| formula | symmetry | case | functional | remark | surface energy [J/m2] |
|---|---|---|---|---|---|
| α-Cu2V2O7(3 1 0) slab | - | - | DFT-r2SCAN | perhaps lowered by a distortion | 0.6 |
| Li6MgTe4 | P63mc | (21-30) surface | DFT-r2SCAN | - | 0.2 |
| tetragonal AgInSiS4(2 1 1) slab | I-4, No. 82 | - | DFT-r2SCAN | may be polar | 0.5 |
| tetragonal SmTc2Si2(0 0 1) slab | I4/mmm, No. 139 | - | DFT-r2SCAN | - | 1.6 |
| (SF6)(F2) | R-3 | (02-21) surface | r2SCAN+rVV10 | perhaps lowered by a distortion | 0.1 |
| tetragonal NaPaPd6(1 0 1) slab | P4/mmm, No. 123 | - | DFT-r2SCAN | - | 1.5 |
| monoclinic Bi4Al5Ir3O18(0 0 1) slab | P2, No. 3 | - | DFT-r2SCAN | - | 1.5 |
| tetragonal Be2GeSiP4(0 0 1) slab | I-42m, No. 121 | - | r2SCAN+rVV10 | - | 1.4 |
| PaO(BO3) | Amm2 | (010) surface | r2SCAN+rVV10 | - | 0.8 |
| cubic Ni2CuSi(2 1 1) slab | Fm-3m, No. 225 | NM calculation | DFT-r2SCAN | - | 2.0 |
| rhombohedral Sn4SbTe2(0001) slab | R3m, No. 160 | - | DFT-r2SCAN | - | 0.1 |
| tetragonal RhZnAl(1 1 0) slab | I4mm, No. 107 | - | DFT-PBEsol | - | 1.4 |
| MgZr4N5 | I4/m | (001) surface | DFT-r2SCAN | - | 1.6 |
| monoclinic Nd6O7Se2(1 1 -3) slab | P2/m, No. 10 | - | DFT-r2SCAN | perhaps lowered by a distortion | 0.6 |
| cubic LiSbSe2(1 0 0) slab | Fd-3m, No. 227 | - | r2SCAN+rVV10 | - | 0.4 |
| γ-CuI(1 1 0) slab | - | - | r2SCAN+rVV10 | - | 0.3 |
| orthorhombic Cr3O5(0 1 1) slab | Cmcm, No. 63 | - | r2SCAN+rVV10 | - | 1.5 |
| tetragonal MgPt4P(0 0 1) slab | P4/mmm, No. 123 | - | DFT-r2SCAN | - | 0.1 |
| rhombohedral Co2Zr25Br48(11-20) slab | R3m, No. 160 | - | r2SCAN+rVV10 | perhaps lowered by a distortion | 0.8 |
| tetragonal NdNiGe3(1 0 1) slab | I4mm, No. 107 | NM calculation | DFT-r2SCAN | - | 1.0 |
| monoclinic Lu5MgSc5SiO18(0 0 1) slab | Cm, No. 8 | - | DFT-r2SCAN | - | 1.0 |
| hexagonal Ta2PtC(10-12) slab | P6_3/mmc, No. 194 | - | DFT-r2SCAN | - | 2.4 |
| monoclinic Ca4Ta2O9(0 0 1) slab | P2_1/c, No. 14 | - | DFT-r2SCAN | - | 1.3 |
| monoclinic SrLa2TaS6Cl(1 0 0) slab | P2_1, No. 4 | - | DFT-r2SCAN | - | 0.4 |
| rhombohedral OsSeS(01-12) slab | R3, No. 146 | - | DFT-r2SCAN | - | 1.6 |
| tetragonal MgAl6SiAs8(1 0 4) slab | P-42_1m, No. 113 | - | DFT-r2SCAN | - | 0.8 |
| triclinic Ca8Mn15CoP16(0 1 0) slab | P1, No. 1 | - | DFT-r2SCAN | may be polar | 1.1 |
| tetragonal TaIr2AlSb2(1 1 2) slab | I-42d, No. 122 | - | r2SCAN+rVV10 | - | 1.8 |
| tetragonal PbCdI4(0 0 1) slab | I4_1/a, No. 88 | - | r2SCAN+rVV10 | - | 0.2 |
| rhombohedral BAs(0001) slab | R-3m, No. 166 | - | r2SCAN+rVV10 | - | 1.8 |
| monoclinic Ca5Mg4V6O24(1 0 0) slab | C2, No. 5 | - | DFT-r2SCAN | - | 1.8 |
| RbNaNi2RhPtAl2Si2 | Pmm2 | (001) surface, no spin | r2SCAN+rVV10 | - | 0.2 |